Computed values

LAK on r2SCAN geometries run on low-density a-InGaZnO4 (ρ = 4.75 g/cm³), O atom (neighbours Ga at 1.82 Å (which has 4 O), Ga at 1.88 Å (4 O), In at 2.22 Å (4 O); 4.44 Å from the defect) at interstitial H (charge 0; as a hydroxyl; nearest metals Ga at 2.4 Å, Zn at 2.6 Å, In at 2.7 Å, Ga at 3.2 Å and Zn at 3.2 Å) (remark: not checked against measurements; a learned potential made the glass; it may ionize in a larger cell) finished: isotropic ¹⁷O hyperfine coupling = -74.4 MHz, principal ¹⁷O hyperfine value (smallest in size) = -68.5 MHz, principal ¹⁷O hyperfine value (middle in size) = -68.9 MHz, principal ¹⁷O hyperfine value (largest in size) = -85.9 MHz